Calculated properties

We ran DFT (PBEsol) on Zr<sub>5</sub>SiN<sub>8</sub> in R-3m, #166 and found that its bulk modulus B<sub>0</sub> is 213 GPa.

When Co<sub>4</sub>IrSc in F-43m, #216 is calculated with DFT (PBEsol), the bulk modulus B<sub>0</sub> is 215 GPa.

We ran PET-MAD-S 1.6 (machine-learned potential) on AlGaMgSe<sub>2</sub>Te<sub>2</sub> in C2, #5 and found that its bulk modulus B<sub>0</sub> is 34 GPa.

When InAu<sub>2</sub>Mg<sub>3</sub> in P4/mmm, #123 is calculated with DFT (PBEsol), the bulk modulus B<sub>0</sub> is 65 GPa.

We ran HISS on VGaO<sub>4</sub> in I4<sub>1</sub>/a, #88 and found that its bulk modulus B<sub>0</sub> is 45 GPa.

When AgRb<sub>3</sub>I<sub>2</sub> in Immm, #71 is calculated with DFT (LDA), the bulk modulus B<sub>0</sub> is 13 GPa.

We ran hybrid DFT (HSE06) on Fe4ZrSi3 in P4/mmm and found that its bulk modulus B<sub>0</sub> is 254 GPa.

When Al<sub>2</sub>BaPo<sub>4</sub> in I422, #97 is calculated with PET-MAD-S 1.6 (machine-learned potential), the bulk modulus B<sub>0</sub> is 22 GPa.